Crystal; Case; Theory; Remark; Result
amorphous In2O3; O atom (neighbours In at 2.07 Å (which has 5 O), In at 2.08 Å (6 O), In at 2.14 Å (6 O)), non-defective cell, melt-quench realization 2, spectrum broadened by 1 eV, photon energies calibrated using the experimental ZnO peak; LAK with a full core hole on r2SCAN geometries; "not checked against measurements; a learned potential made the glass"; "O K-edge XAS peak cross-section (1st of 3 peaks) 0.80 Mb; peak absorption cross section at the oxygen K edge (2nd peak out of 3) 0.75 Mb; O K-edge XANES peak cross-section (peak 3 of 3) 0.90 Mb"
amorphous InGaZnO4; O atom (neighbours Ga at 1.82 Å (which has 4 O), Zn at 1.96 Å (5 O), Zn at 1.98 Å (4 O)), defect-free, quenched sample 8, rearranged to a lower form, 1 eV broadening, energy scale calibrated to ZnO's measured peak; r2SCAN with a full core hole; "not checked against measurements; a learned potential made the glass"; "O K-edge XAS peak cross-section (1st of 4 peaks) 0.91 Mb; peak absorption cross section at the oxygen K edge (2nd peak out of 4) 0.84 Mb; O K-edge XANES peak cross-section (peak 3 of 4) 0.80 Mb; O K-edge absorption cross section at the 4th of 4 peaks 0.47 Mb"
amorphous indium zinc oxide with an atomic In:Zn ratio of 1:3; O atom (neighbours Zn at 1.89 Å (which has 4 O), Zn at 2.02 Å (4 O), In at 2.10 Å (6 O), Zn at 2.14 Å (4 O)), non-defective cell, melt-quench realization 1, spectrum broadened by 1 eV, photon energies calibrated using the experimental ZnO peak; r2SCAN with a full core hole; "not checked against measurements; a learned potential made the glass"; "O K-edge XAS peak cross-section (1st of 3 peaks) 1.24 Mb; peak absorption cross section at the oxygen K edge (2nd peak out of 3) 0.78 Mb; O K-edge XANES peak cross-section (peak 3 of 3) 0.50 Mb"
non-crystalline In–Ga–Zn oxide with [In]:[Ga]:[Zn] = 2:1:2; O atom (neighbours In at 2.07 Å (which has 5 O), In at 2.13 Å (5 O), In at 2.15 Å (5 O), Zn at 2.20 Å (4 O)), non-defective cell, melt-quench realization 3, spectrum broadened by 1 eV, photon energies calibrated using the experimental ZnO peak; r2SCAN with half a core hole; "not checked against measurements; a learned potential made the glass"; "O K-edge XAS peak cross-section (1st of 3 peaks) 1.32 Mb; peak absorption cross section at the oxygen K edge (2nd peak out of 3) 0.80 Mb; O K-edge XANES peak cross-section (peak 3 of 3) 0.83 Mb"
amorphous In-Ga-Zn oxide (In:Ga:Zn = 4:2:3); O atom (neighbours In at 2.12 Å (which has 5 O), In at 2.16 Å (6 O), In at 2.25 Å (6 O), In at 2.37 Å (6 O)), defect-free, quenched sample 1, 1 eV broadening, energy scale calibrated to ZnO's measured peak; r2SCAN with half a core hole; "not checked against measurements; a learned potential made the glass"; "O K-edge XAS peak cross-section (1st of 2 peaks) 1.07 Mb; peak absorption cross section at the oxygen K edge (2nd peak out of 2) 0.91 Mb"
non-crystalline In–Ga–Zn oxide with [In]:[Ga]:[Zn] = 10:1:1; O atom (neighbours Ga at 1.88 Å (which has 4 O), In at 2.06 Å (4 O), In at 2.07 Å (5 O)), non-defective cell, melt-quench realization 4, spectrum broadened by 1 eV, photon energies calibrated using the experimental ZnO peak; r2SCAN with half a core hole; "not checked against measurements; a learned potential made the glass"; "O K-edge XAS peak cross-section (1st of 3 peaks) 1.12 Mb; peak absorption cross section at the oxygen K edge (2nd peak out of 3) 0.69 Mb; O K-edge XANES peak cross-section (peak 3 of 3) 0.40 Mb"
amorphous indium gallium oxide with an atomic In:Ga ratio of 3:1; "O atom (neighbours In at 2.04 Å (which has 4 O), In at 2.06 Å (5 O), In at 2.09 Å (5 O); 2.54 Å from the defect) at an O vacancy (charge 0; the missing O was bonded to 2 In and 1 Ga; nearest metals Ga at 1.6 Å, In at 2.2 Å, In at 2.6 Å, Ga at 3.0 Å and In at 3.6 Å), convolved with a 1 eV broadening function, energies calibrated on the observed peak of ZnO"; LAK with a full core hole on r2SCAN geometries; "not checked against measurements; a learned potential made the glass"; "O K-edge XAS peak cross-section (1st of 2 peaks) 1.07 Mb; peak absorption cross section at the oxygen K edge (2nd peak out of 2) 0.62 Mb"
non-crystalline In–Ga–Zn oxide with [In]:[Ga]:[Zn] = 1:1:4; O atom (neighbours Zn at 1.95 Å (which has 5 O), Zn at 2.02 Å (4 O), Zn at 2.05 Å (4 O), In at 2.09 Å (5 O)), non-defective cell, melt-quench realization 3, spectrum broadened by 1 eV, photon energies calibrated using the experimental ZnO peak; r2SCAN with half a core hole; "not checked against measurements; a learned potential made the glass"; "O K-edge XAS peak cross-section (1st of 3 peaks) 1.21 Mb; peak absorption cross section at the oxygen K edge (2nd peak out of 3) 0.91 Mb; O K-edge XANES peak cross-section (peak 3 of 3) 0.69 Mb"